First-principles data

BaRuO4F in P-1 by r²SCAN => Ba 5p electron count per atom (filled states) 5.9, centroid of the occupied Ba 5p PDOS (E_VBM = 0) -11.22 eV, Ru 4d electron count per atom (filled states) 5.2, centroid of the occupied Ru 4d PDOS (E_VBM = 0) -6.66 eV, O 2p electron count per atom (filled states) 4.7, centroid of the occupied O 2p PDOS (E_VBM = 0) -3.97 eV
triclinic Ag3Hf2F14 in P-1 by r²SCAN => Ag 4d electron count per atom (filled states) 9.3, centroid of the occupied Ag 4d PDOS (E_VBM = 0) -2.08 eV, Hf 5d electron count per atom (filled states) 1.4, centroid of the occupied Hf 5d PDOS (E_VBM = 0) -4.17 eV, F 2p electron count per atom (filled states) 5.6, centroid of the occupied F 2p PDOS (E_VBM = 0) -3.16 eV
monoclinic Pb2UCl8 in C2/m by r2SCAN+rVV10 => Cl 3p electron count per atom (filled states) 5.4, centroid of the occupied Cl 3p PDOS (E_VBM = 0) -3.06 eV
orthorhombic LiCeZr2N4 in Cmcm by r²SCAN => N 2p electron count per atom (filled states) 4.2, centroid of the occupied N 2p PDOS (EF = 0) -3.56 eV
triclinic K2EuCuCl6 in P-1 by r2SCAN+U+rVV10 => K 3p electron count per atom (filled states) 6.0, centroid of the occupied K 3p PDOS (EF = 0) -13.27 eV, Eu 5d electron count per atom (filled states) 1.6, Eu 4f electron count per atom (filled states) 6.6, centroid of the occupied Eu 4f PDOS (EF = 0) -0.68 eV, Cu 3d electron count per atom (filled states) 9.6
triclinic V3TeBr4Cl3 in P1 by r2SCAN+U+rVV10 => Br 4p electron count per atom (filled states) 5.4, centroid of the occupied Br 4p PDOS (E_VBM = 0) -2.84 eV, Cl 3p electron count per atom (filled states) 5.4, centroid of the occupied Cl 3p PDOS (E_VBM = 0) -3.52 eV
trigonal Np(HPO3)2 in P-3m1 by r2SCAN+rVV10 => Np 6d electron count per atom (filled states) 1.4, centroid of the occupied Np 6d PDOS (E_VBM = 0) -5.12 eV, Np 5f electron count per atom (filled states) 3.7, centroid of the occupied Np 5f PDOS (E_VBM = 0) -1.00 eV, H 1s electron count per atom (filled states) 1.0, centroid of the occupied H 1s PDOS (E_VBM = 0) -5.25 eV
Cs6YS4 in P63mc by r2SCAN+rVV10 => Cs 5p electron count per atom (filled states) 5.9, centroid of the occupied Cs 5p PDOS (E_VBM = 0) -10.81 eV, Y 4d electron count per atom (filled states) 1.9, S 3p electron count per atom (filled states) 5.2, centroid of the occupied S 3p PDOS (E_VBM = 0) -3.46 eV